DFT results

noncrystalline SiO2 surface with 4.1 OH per 100 Å², etch step (*O)SiF3 + PF3(g) → *OPF2 + SiF4(g) (PF3 breaking the last Si-O back bond; once the site has reacted with 2 HF), Si site with initial Si-F bond lengths of 1.56, 1.57 and 1.57 Å and Si-O of 1.60 Å, cleavage of the 1.60 Å bond, 1.45 nm² surface cell by rev-vdW-DF2//r2SCAN+rVV10 (remark: r2SCAN+rVV10 missed its lab check on barriers; a higher saddle may lie on the way; one patch of a glass that a learned potential made; one site of one small amorphous model; the surface is metastable, as it has a lower form) → ΔE‡ relative to the adsorbed reactants 1.57 eV, relative TS energy (separated reactants = 0) 1.28 eV, reverse activation barrier with respect to the adsorbed final state 1.12 eV, overall activation barrier including desorption (largest uphill energy difference from any state to a later one) 1.57 eV
(2×1)-reconstructed Si(100) carrying one F on every dimer atom, etch step (*Si)2(*SiF)Si• + SF6(g) → (*Si)2(*SiF)SiF + SF5(g) (the dangling bond taking F from SF6), simulation cell with a 1.18 nm² cross-section parallel to the surface by HSE06-D3(BJ)//r2SCAN+rVV10 (remark: this method missed its lab check on barriers; semilocal DFT tends to lower or remove radicals' barriers) → intrinsic barrier from the adsorbed state 0.70 eV, transition-state energy vs. reactants at infinite separation 0.45 eV, maximum energy climb along the path through desorption, from any state to a later one 0.70 eV
non-crystalline HfO2 with 6.7 surface OH groups per square nanometer, reaction C3H9OSi* + H* → C3H10OSi at a full inhibitor layer of (diethylamino)trimethylsilane (bound by SiMe3(NEt2) + H* → SiC3H9* + C4H11N; 2.5 per nm²), cell footprint 1.19 nm² by r2SCAN+rVV10 (remark: this method missed its lab check on layers' densities and losses; one patch of a glass that a learned potential made) → ΔE‡ 1.25 eV, energy of reaction to the adsorbed products 1.13 eV, reaction energy with products at infinite separation 2.03 eV, energy cost of desorbing the volatile by-product 0.90 eV
clean copper (111) surface, reaction C4H4N* + H2O → pyrrole + OH* at a full inhibitor layer of pyrrole (bound by pyrrole → C4H4N* + ½ H2; 4.0 per nm²), cell footprint 1.48 nm² by r2SCAN+rVV10 (remark: this method missed its lab check on layers' densities and losses; includes a rearrangement of the surface) → transition-state energy relative to the adsorbed state 0.29 eV
amorphous Al2O3 with 7.2 OH per nm², reaction OH* + aniline → NHPh* + H2O, 1.11 nm² cell by r2SCAN+rVV10 (remark: this method missed its lab check on barriers; one patch of a glass that a learned potential made; the slab has a lower form) → transition-state energy relative to the adsorbed state 1.57 eV, ETS − E(separated reactants) 0.12 eV
a-Si3N4 with 4.3 NH2/nm² and 4.3 NH/nm², reaction N-H* + Si2H6 → N-SiH3* + SiH4, cell footprint 1.16 nm² by optB88-vdW//r2SCAN+rVV10 (remark: r2SCAN+rVV10 missed its lab check on barriers; a lower path may exist; its edge-sharing tetrahedra may be unusually reactive; one patch of a glass that a learned potential made; the slab has a lower form) → transition-state energy relative to the adsorbed state 1.39 eV, ETS − E(separated reactants) 0.80 eV
Cu2O(100) with 5.6×10¹⁴ cm⁻² bridging OH (copper native oxide model), reaction WCl5 → WCl4* + Cl* (with one of the surface's O pulled off it and onto the W, so that the unit has no bond to the surface), cell footprint 1.43 nm² by HSE06-D3(BJ)//r2SCAN+rVV10 (remark: r2SCAN+rVV10 missed its lab check on barriers; a lower path may exist; a lower, reacted state exists; an electron probably moves on adsorption; includes a rearrangement of the surface; its electronic state is in doubt) → transition-state energy relative to the adsorbed state 0.35 eV
otherwise H-terminated 4H-SiC(000-1), reaction H2(g) + Cl* → H* + HCl(g) (exchange with a surface group; the two bonds swap partners) at a surface C atom, C-H at a neighbouring site, 0.98 nm² periodic surface cell by rev-vdW-DF2//r2SCAN+rVV10 (remark: not checked against measurements) → forward reaction barrier from the adsorbed state 2.54 eV, saddle-point energy relative to the separated reactants 2.48 eV, Eb,rev referenced to the adsorbed products 3.20 eV